DFT results

Task: estimate the r2SCAN result for a (10-11)-oriented surface of Nd2CuGa3 intermetallic (space group #191).
Answer: surface energy σ 1.2 J/m²

Task: estimate the r2SCAN result for the ordered Mg0.75Zn0.25O(001) surface (space group #123).
Answer: surface energy σ 1.0 J/m²

Task: estimate the r2SCAN result for the (10-11) surface of BeSi2B2 (space group P63mc) (remark: may be polar).
Answer: surface energy σ 2.2 J/m²

Task: estimate the r2SCAN result for a (20-23)-oriented surface of Hf2Ga2N (hafnium gallium nitride) (space group #194).
Answer: surface energy σ 1.5 J/m²

Q: What does r2SCAN+rVV10 give for a (114)-oriented surface of La2Bi intermetallic (space group #139)?
A: The surface energy σ is 0.9 J/m².

Q: What does r2SCAN give for a (010)-oriented surface of SrPtO3 (strontium platinum oxide) (space group #62) (remark: may be polar)?
A: The surface energy σ is 1.4 J/m².

Q: What does r2SCAN give for the GeSb7(001) surface (space group #6)?
A: The surface energy σ is 0.1 J/m².

Task: estimate the r2SCAN result for the ordered W0.5Mo0.5B4(10-10) surface (space group #187).
Answer: surface energy σ 2.9 J/m²

Q: What does r2SCAN give for the (130) surface of La4GeS2 (space group Cmcm)?
A: The surface energy σ is 0.7 J/m².

Task: estimate the r2SCAN result for a (0001)-oriented surface of HfAu8 intermetallic (space group #162).
Answer: surface energy σ 0.7 J/m²

Q: What does PBEsol give for the (20-23) surface of LaOsSiH2 (space group P63/mmc)?
A: The surface energy σ is 1.4 J/m².

Task: estimate the r2SCAN result for the Ba3(BO3)P(10-10) surface (space group #194).
Answer: surface energy σ 0.7 J/m²

Task: estimate the r2SCAN result for the (110) surface of CsSr3Cu11AuO16 (space group C2/m) (remark: may be polar).
Answer: surface energy σ 0.6 J/m²

Q: What does r2SCAN give for the TiW2MnFe5Al3(211) surface (space group #119) (without spin polarization) (remark: may be polar)?
A: The surface energy σ is 3.7 J/m².

Q: What does r2SCAN+rVV10 give for the PtRuP8F24(010) surface (space group #5) (remark: perhaps lowered by a distortion)?
A: The surface energy σ is 0.1 J/m².

Task: estimate the r2SCAN result for a (0001)-oriented surface of W5Os4C4 (tungsten osmium carbide) (space group #194).
Answer: surface energy σ 3.0 J/m²

Task: estimate the r2SCAN result for a (001)-oriented surface of Y2Ru2Sn intermetallic (space group #71).
Answer: surface energy σ 1.3 J/m²

Task: estimate the r2SCAN result for a (110)-oriented surface of TaVMo4 intermetallic (space group #65).
Answer: surface energy σ 3.3 J/m²

Q: What does r2SCAN+rVV10 give for a (11-20)-oriented surface of Ca2ThF6 (calcium thorium fluoride) (space group #194)?
A: The surface energy σ is 0.7 J/m².

Q: What does r2SCAN+U give for the (0001) surface of SrNi4O8 (space group R-3m)?
A: The surface energy σ is 0.8 J/m².

Task: estimate the r2SCAN+rVV10 result for the ordered AlSb0.75As0.25(230) surface (space group #31).
Answer: surface energy σ 0.7 J/m²

Task: estimate the r2SCAN result for a (01-12)-oriented surface of Ta2C (tantalum carbide) (space group #164).
Answer: surface energy σ 3.0 J/m²

Q: What does r2SCAN give for a (110)-oriented surface of Pb16PtZr16O47 (lead platinum zirconium oxide) (space group #1)?
A: The surface energy σ is 0.7 J/m².

Task: estimate the r2SCAN result for the NaH2PO4(10-1) surface (space group #14) (remark: perhaps lowered by a distortion).
Answer: surface energy σ 0.4 J/m²